Simulation summary

compound; system; method; remark; result
p(2×2) buckled-dimer reconstruction of clean Si(100); "band of the rock of CH3 bonded to Si (mixed with the antisymmetric Si-C stretch of CH3 bonded to Si; the 2nd highest in wavenumber of 3 such; one mode per cell) at the reacting site after the step SiMe3Cl → SiMe3* + Cl*, 1.2 nm² cell"; DFT (PBEsol); "not checked against measurements; the product may have lower forms"; infrared intensity (per cell, field normal to the surface) 0.6 km/mol
4H-silicon carbide; defect pair of nitrogen at the carbon position and oxygen at the carbon position, 4H polytype, charge -1, on the C site with 4 Si at 1.89 Å and the C site with 4 Si at 1.88 to 1.90 Å, atom: O with 2 Si at 1.64 to 1.66 Å, part of the defect; r²SCAN ΔSCF; such values missed their lab check; "core-level O 1s binding-energy shift (relative to O on C's site at charge +2) -3.74 eV; initial-state part of the O 1s shift (relative to O on C's site at charge +2) -4.29 eV; final-state (screening) part of the O 1s shift (relative to O on C's site at charge +2) 0.55 eV"
zinc-blende gallium arsenide; defect pair of antisite gallium on the arsenic sublattice and the arsenic vacancy, net spin 0 μB at charge +1 and 1 μB at charge 0, in a metastable form at charge 0; HSE06 hybrid DFT; such values missed their lab check; "relaxation energy (charge +1, from the geometry of charge 0) 0.34 eV; Huang Rhys factor (charge +1, from the geometry of charge 0) 33; effective phonon energy (charge +1, along the +1/0 configuration coordinate) 10 meV; relaxation energy (charge 0, from the geometry of charge +1) 0.71 eV; Huang Rhys factor (charge 0, from the geometry of charge +1) 43; effective phonon energy (charge 0, along the +1/0 configuration coordinate) 17 meV"
amorphous In-Ga oxide (In:Ga = 1:2); "O atom (bonded to 2 In and 2 Ga; 3.71 Å from the defect) at an O vacancy holding one H (charge +1; as H on metal; the missing O was bonded to 1 In and 3 Ga; nearest metals Ga at 1.9 Å, Ga at 1.9 Å, Ga at 2.2 Å, In at 2.3 Å and Ga at 3.4 Å)"; r2SCAN meta-GGA; "not checked against measurements; a learned potential made the glass; without the cell's charged background, about 0.2 eV higher per unit of positive charge; with the core hole its sign may differ"; "initial-state O 1s binding-energy shift (relative to its element's mean in the defect-free film) 0.43 eV; initial-state O 1s binding-energy shift (relative to the same atom without the defect) 0.22 eV"
freestanding rutile-type SnO₂ (P42/mnm) nanosheet with (110) faces and a thickness of 4 cation layers; 2×1 cell, with 1 × (3 O replaced by 2 N) on each face per 43 Å² cell; r²SCAN+rVV10; not checked against measurements; "effective coordination number in cation layer 1 (counted from the surface, mean of both faces) 4.9; effective coordination number in cation layer 2 (counted from the surface, mean of both faces) 6.0"
reaction CO* → C* + O* on Si-terminated NiSi2(111) precovered with 7.8 CO per nm²; 1.15 nm² cell; optB88-vdW//rev-vdW-DF2; "the same calculation in rev-vdW-DF2 missed its lab check on clean surfaces' barriers; the surface itself rearranges; an adsorbed state may be short-lived; the layer has a lower arrangement that the search missed; the layer is metastable"; activation barrier from the adsorbed reactant 1.44 eV
a free-standing (101) film of 8 cation layers cut from polar orthorhombic (Pca21) HfO2; polar axis c, at +1.5% biaxial strain, bare; HSE06 on r²SCAN+rVV10 geometries; "not checked against measurements; it may have no barrier to the lower form; only metastable"; vacuum level at the polarization's positive face minus that at its negative face -1.70 eV
an extra S atom in amorphous TiSi; in one cell, at the highest saddle of the easiest endless path, with nearby atoms Si 2.20, Ti 2.25, Ti 2.32, Ti 2.33 Å away, without zero-point energy; PBEsol on rescaled r²SCAN geometries; "not checked against measurements; one hop may have a higher saddle; an unconverged hop may be higher; for H in metallic glasses such barriers are mostly above the measured ones; a learned potential made the glass"; activation energy of permeation (per atom, from triplet S2 gas) 0.33 eV